otherwise H-covered Si(110), reaction SiH3CH3(g) → SiH2CH3* + H* (dissociative adsorption) at two bonded surface atoms (bare Si and bare Si), 1.25 nm² cell
functional: r2SCAN+rVV10
zero-point vibrational energy (ZPVE) correction to the barrier height, measured from the adsorbed state: -0.02 eV
ZPE correction to the apparent activation barrier, measured from the separated reactants: 0.02 eV
zero-point vibrational contribution to ΔE_ads in the pre-reaction state: 0.04 eV
zero-point vibrational energy (ZPVE) correction to the reaction energy of the product relative to the separated reactants: 0.06 eV